crystal & space group & system & method & remark & formation enthalpy [eV] \\
\hline
alpha-Rh₂O₃ & - & neutral O-site vacancy, 40-atom host supercell, Rh-rich regime & SevenNet-0 (machine-learned potential) & - & 1.74 \\
strontium silver silicide (SrAg₂Si₂) & I4/mmm & neutral interstitial Si, vs. pure elements, 25 atoms/cell & r2SCAN+SOC & doubtful: it includes the strain energy of another functional's geometry & 2.85 \\
ordered Ga₀.₅Al₀.₅As & R3m & neutral As antisite on the Ga site (site 2 of 2), vs. pure elements, 32 atoms/cell & PBEsol & - & 1.98 \\
Bi₅SbSeTe₈ & - & neutral Bi antisite on the Te site (site 2 of 8) in a sheet, vs. pure elements, 30 atoms/cell & PBEsol & - & 1.04 \\